{"formula": "thortveitite-type Y2Si2O7", "case": "ε_biax = +1.5% in the (100) plane, all other strains zero", "xc": "GGA-PBEsol", "remark": "without LO-TO splitting", "highest zone-center phonon [cm⁻¹]": 1045}
{"formula": "MgBe2ZnS4", "sg": "P-42m", "case": "+1% biaxial strain in the (001) plane", "xc": "rSCAN", "energy relative to the unstrained cell [meV/atom]": 1.149, "mean in-plane stress, positive in tension [GPa]": 1.101}
{"formula": "Al3P2As", "sg": "P63mc", "xc": "TM", "electron effective mass [electron masses]": 0.35}
{"formula": "hexagonal Pd3Zn", "sg": "P-6m2", "case": "using the Cu3Zn cell parameters", "xc": "HSE06 hybrid DFT", "computed band gap [eV]": 0.00}
{"formula": "tetragonal AlInSe2", "sg": "P4/mmm", "xc": "SOGGA", "density of states within about 0.4 eV of the Fermi level [states/eV per atom]": 0.450, "highest zone-centre vibration of the computed cell [cm⁻¹]": 177.0, "energy of mixing from InSe and AlSe in the Fm-3m structure [meV/atom]": 50.98}
{"formula": "orthorhombic Pd3PtAg4", "sg": "C222", "xc": "PET-MAD-S 1.6 (machine-learned potential)", "bulk modulus [GPa]": 132}
{"formula": "MnFe2Co3", "sg": "P4/mmm", "xc": "HSE06 hybrid DFT", "formation energy [eV per atom]": -0.34}
{"formula": "orthorhombic HfTiSi2", "sg": "Amm2", "xc": "GGA-PBEsol", "density of states within about 0.2 eV of the Fermi level [states/eV per atom]": 0.309, "mean Fermi velocity [10⁵ m/s]": 3.906, "Drude plasma energy (mean over directions) [eV]": 3.255, "resistivity times mean free path, ρλ (mean over directions) [10⁻¹⁶ Ω m²]": 23.44}